{"formula": "Rh2P(111) [Fm-3m] on Au(111) [Fm-3m]", "xc": "r2SCAN+rVV10", "work of separation [J/m²]": 2.33, "shortest distance across [Å]": 2.59, "contact potential [eV]": -0.582}
{"formula": "Cu(111) on HfO2(101) (tetragonal zirconia structure)", "xc": "r2SCAN+rVV10", "remark": "this method failed a lab check: a work of adhesion's change between two substrates", "work of separation [J/m²]": 0.900, "work of adhesion (at most twice the metal's surface energy) [J/m²]": 0.903, "contact angle [degrees]": 121}